First-principles data

HSE06 predicts that Mn2Cl2BrI [R3m] has a magnetization M of 1.67 Bohr magnetons per atom.

HSE06 predicts that SnLi2S2Se [Cmc21] has an effective mass of electrons of 0.47 m_0.

HSE06 predicts that Pd2TiO6 [P-31m] has a mean atomic volume of 10.2 Å3/atom.

MACE-MPA-0 (machine-learned potential) gives CdMg3Te4 [Pmm2] (remark: without LO-TO splitting) a top zone-centre optical mode of 243 cm^-1.